First-principles data

When a sheet of Sn3MgO4 (-0.75% biaxial strain in its plane) is calculated with HSE06 (remark: doubtful), the ionization energy is 5.3 eV.

When an ultrathin sheet of BiInSe$_2$Te (biaxial in-plane strain ε = +0.5%) is calculated with revPBE+D3 (remark: doubtful), the ionization energy is 5.7 eV.

When an ultrathin sheet of ZnCl$_2$ (biaxial in-plane strain ε = +2%) is calculated with PBE, the ionization energy is 8.0 eV.

We ran PBEsol+SOC on an ultrathin sheet of PtSe$_2$ and found that its ionization energy is 5.5 eV.

When an ultrathin sheet of PtTe$_2$ is calculated with PBEsol, the ionization energy is 4.8 eV.

We ran PW91 on an ultrathin sheet of HfZrS$_4$ (biaxial in-plane strain ε = +1.5%) and found that its ionization energy is 6.6 eV.

When an ultrathin sheet of MgZnAsCl (biaxial in-plane strain ε = -0.5%) is calculated with PBE (remark: doubtful), the ionization energy is 4.7 eV.

We ran LDA on an ultrathin sheet of WSSe and found that its ionization energy is 5.6 eV.

When an ultrathin sheet of InTe is calculated with r2SCAN, the ionization energy is 5.7 eV.

When an ultrathin sheet of W$_2$Se$_3$S is calculated with r2SCAN (remark: doubtful), the ionization energy is 5.3 eV.

We ran PBEsol on an ultrathin sheet of GaTe and found that its ionization energy is 5.3 eV.

We ran PBE on an ultrathin sheet of InGaTe$_2$ (remark: doubtful) and found that its ionization energy is 5.4 eV.

When an ultrathin sheet of Li$_4$OI$_2$ (biaxial in-plane strain ε = +1.5%) is calculated with HSE06, the ionization energy is 6.7 eV.

When an ultrathin sheet of As$_4$S$_3$Se$_3$ (biaxial in-plane strain ε = +2%) is calculated with HSE06@PBE (remark: doubtful), the ionization energy is 5.7 eV.

We ran HSE03 on an ultrathin sheet of HfTiS$_2$Se$_2$ and found that its ionization energy is 6.0 eV.

We ran WC on an ultrathin sheet of GeP (biaxial in-plane strain ε = +0.75%) and found that its ionization energy is 5.7 eV.